First-principles data

Va(Sc)[0] (site 2 of 4) in ScYN2 (R3m) (48-atom cell, from the pure elements) was studied in r²SCAN, where its E_form equals 10.04 eV.
Within SevenNet-l3i5 (machine-learned potential), F(i)[0] in GaB4P5 (Imm2) (30-atom cell, from the pure elements) is found to have an E_form of -0.79 eV.
A neutral S vacancy (site 1 of 8) in NbW2SnS8 (P3m1) (36-atom cell, from the pure elements) was studied in MACE-MPA-0 (machine-learned potential) (remark: doubtful: it includes the strain energy of another functional's geometry), where its E_form equals 3.06 eV.
Within r²SCAN+SOC, Hg(Zn)[0] (site 1 of 5) in Zn5HgCdTe7 (R3m) (42-atom cell, from the pure elements) (remark: doubtful: it includes the strain energy of another functional's geometry) is found to have an E_form of 0.65 eV.
A neutral Se vacancy (site 1 of 3) in TaW3S5Se3 (P1) (24-atom cell, from the pure elements) was studied in r²SCAN+D3(BJ), where its E_form equals 3.41 eV.
Within HSE06, Y(Cu)[0] (12-fold site) in Al2Cu3Y (Cmmm) (36-atom cell, from the pure elements) (remark: doubtful: it includes the strain energy of another functional's geometry) is found to have an E_form of 2.68 eV.
Within r²SCAN+D3(BJ)-ATM, a neutral Al vacancy (site 2 of 4) in Al3P2As (P-4m2) (48-atom cell, from the pure elements) (remark: doubtful: the cell, or its vacuum, may be too small for this result) is found to have an E_form of 4.76 eV.
A neutral Ga vacancy (site 2 of 3) in Ba2PtZn3Ga4 (P-4m2) (30-atom cell, from the pure elements) was studied in HSE06 (remark: doubtful: it includes the strain energy of another functional's geometry), where its E_form equals 0.88 eV.
Within r²SCAN+SOC, a neutral Sn interstitial in Y5SnTe4 (I4/m) (30-atom cell, from the pure elements) (remark: doubtful: it includes the strain energy of another functional's geometry) is found to have an E_form of 3.46 eV.
Within r²SCAN, Va(Cr)[0] (site 1 of 4) in AlCr8Ta2Hf (P3m1) (36-atom cell, from the pure elements) is found to have an E_form of 3.06 eV.
Within HSE06, Va(Zr)[0] in ZrHf2Mg2 (I4/mmm) (25-atom cell, from the pure elements) (remark: doubtful: it includes the strain energy of another functional's geometry) is found to have an E_form of 3.30 eV.
Within PBEsol, a neutral Rb-on-Cs antisite in CsRbH2 (P4/mmm) (32-atom cell, from the pure elements) is found to have an E_form of 0.09 eV.
Within r²SCAN+SOC, a neutral Sn vacancy in YRh2Sn (P63/mmc) (32-atom cell, from the pure elements) (remark: doubtful: it includes the strain energy of another functional's geometry) is found to have an E_form of 3.62 eV.
Va(Ge)[0] in Al4AgLaGe2 (R-3m) (32-atom cell, from the pure elements) was studied in rMS-RPBEl (remark: doubtful: it includes the strain energy of another functional's geometry), where its E_form equals 1.75 eV.
Va(La)[0] (17-fold site) in Zn4PtRhLa2 (Amm2) (32-atom cell, from the pure elements) was studied in vdW-DF2 (remark: doubtful: it includes the strain energy of another functional's geometry), where its E_form equals 1.77 eV.
Within r²SCAN+D4, Al(Ga)[0] in Al2GaN3 (P4/nmm) (48-atom cell, from the pure elements) (remark: doubtful: it includes the strain energy of another functional's geometry) is found to have an E_form of -2.51 eV.